Formula	System	Theory	Remark	Core-level Si 2p3/2 binding energy (from the vacuum level of the adsorbate-free surface, calibrated to one measured line) [eV]	Core-level Si 2p3/2 binding-energy shift (relative to the substrate's own line) [eV]	Initial-state part of the Si 2p3/2 shift (relative to the substrate's own line) [eV]	Final-state (screening) part of the Si 2p3/2 shift (relative to the substrate's own line) [eV]
clean Si(100)-p(2×2) with buckled dimers	surface Si atom (bonded to 3 Si, and to Si of the adsorbate; 0.3 Å below the adsorbate-free surface's top heavy atom; one of 3 alike) beside the adsorbed product of the step SiCl3* → SiCl2* + Cl* (earlier: Si2Cl6 dissociates at its bond to SiCl3; SiCl3 = trichlorosilyl), surface concentration Γ = 0.85 nm⁻²	r²SCAN ΔSCF on r²SCAN+rVV10 geometries	its lab check passed, but had no case like this; the product may have lower forms	104.55	0.30	0.23	0.07